Calculated properties

According to DFT-HSE06, one added water molecule (whole or as two hydroxyls) in amorphous In-Ga oxide (In:Ga = 2:1) (at a site beside a void where it rests at charge 0 as two hydroxyls, with O bonded to Ga at 1.86 Å, In at 2.16 Å, and O bonded to Ga at 1.87 Å, In at 2.17 Å, Fermi level at the conduction band minimum, against water vapour) (remark: a learned potential made the glass; not checked against measurements, and a related check on crystals missed; without dispersion; one site in one model) has an E_form, charge state 0 of -0.65 eV.